Calculated properties

Li2Mn2Si4O11 in P-1 | r2SCAN+U | magnetization M: 0.00 μB per atom
La3FeC4 in C2/m | r2SCAN | magnetization M: 0.00 μB per atom
RbNaCuF6 in Ima2 | r2SCAN | magnetization M: 0.00 μB per atom
Ti3Cu4Ge4 in Immm | r2SCAN | magnetization M: 0.13 μB per atom
TaMn2B4 in Immm | r2SCAN | magnetization M: 0.66 μB per atom
YMnGa in Pnma | r2SCAN | magnetization M: 0.00 μB per atom
Ca3Mn4Ge4 in I-43m | r2SCAN | magnetization M: 0.00 μB per atom
SrCaCu2F8 in I-4 | r2SCAN+U | magnetization M: 0.00 μB per atom
CrRh4Pt in Pmmm | r2SCAN | magnetization M: 0.00 μB per atom
VFeIrZn in F-43m | r2SCAN | magnetization M: 0.00 μB per atom
BaEuAsI in R3m | r2SCAN+rVV10 | magnetization M: 1.75 μB per atom
MgMnAlS4 in Imma | r2SCAN | magnetization M: 0.57 μB per atom
Na2AgGdBr6 in C2 | r2SCAN+rVV10 | magnetization M: 0.70 μB per atom
Zr6FeZn2 in P-62m | r2SCAN | magnetization M: 0.04 μB per atom
CaYZnIn in P4mm | r2SCAN | magnetization M: 0.05 μB per atom
C2H18CoN2O12S2 in P-1 | r2SCAN+U+rVV10 | magnetization M: 0.08 μB per atom
LaCoIn5 in P4/mmm | r2SCAN | magnetization M: 0.00 μB per atom
Ba5Ag2Bi in I4/mcm | r2SCAN | magnetization M: 0.04 μB per atom
Cs2HgZn3F12 in C2/m | r2SCAN | magnetization M: 0.00 μB per atom
Ti2Co4GaAl in P4/mmm | r2SCAN | magnetization M: 0.00 μB per atom
K4Ac3NpS8 in R-3m | r2SCAN+rVV10 | magnetization M: 0.25 μB per atom
Hf2PtAl3 in R-3m | r2SCAN | magnetization M: 0.00 μB per atom
Na3Mn2PaTe6 in C2/m | r2SCAN+rVV10 | magnetization M: 0.00 μB per atom
CuSe2O5 in P2_1/c | r2SCAN+U | magnetization M: 0.00 μB per atom
Ba5Au2 in C2/c | r2SCAN | magnetization M: 0.07 μB per atom
CaMo5O8 in P2_1/c | r2SCAN+U | magnetization M: 0.00 μB per atom
Sc6CoSb2 in P-62m | r2SCAN | magnetization M: 0.37 μB per atom
ZrTiZnGa in I-4m2 | r2SCAN | magnetization M: 0.00 μB per atom
GaCrF5 in C2/c | r2SCAN+U | magnetization M: 0.00 μB per atom
Na2MnSiO4 in Pc | r2SCAN+U | magnetization M: 0.00 μB per atom
PbCuAs2O7 in P2_1/c | r2SCAN+U | magnetization M: 0.00 μB per atom
Li3CaCoN3 in R-3 | r2SCAN | magnetization M: 0.50 μB per atom